Simulation summary

compound  system  theory  peak binding force on the escaping fragment [eV/Å]  height gained by the departing fragment at the maximum pull-back force [angstrom]
bare monoclinic HfO2(-111)  recoil ejection of Hf from the surface, kick 50° from the outward normal at a random open azimuth to the Hf atom, which has 6 Hf-O bonds to the surface and lies 0.91 Å below the highest atom, 1.31 nm² cell at 0 K, one trajectory after a recoil of 37.87 eV, the departing fragment being the kicked atoms with any ligands that hung on them, less any that have broken away  r2SCAN molecular dynamics  7.18  3.39